crystal & method & remark & barrier along the proposed path, relative to the adsorbed reactant [eV] \\
\hline
the reaction CH2C(O)CHCC* → CH2CCHCC* + O* on Al-terminated NiAl(100) & RPBE//rev-vdW-DF2 & no saddle was found on the path & 0.72 \\